Simulation summary

With LDA, we obtain for ZnSiN2 (R3m) a bulk elastic modulus of 198 GPa.
With PBEsol, we obtain for LaSr3O4 (C2/m) a volume per atom of 16.7 Å³ per atom.
Calculations on Hf2ZrIn (P4/mmm) with optB88-vdW yield a D(E) averaged from about 0.2 eV below to about 0.2 eV above EF of 0.853 states/eV per atom and an average electron speed at the Fermi level of 3.645 10⁵ m/s.
With HSE06, we obtain for AgCu2Al3 (P-3m1) a softest optical mode frequency at q = 0 (negative if unstable) of 61.82 cm^-1.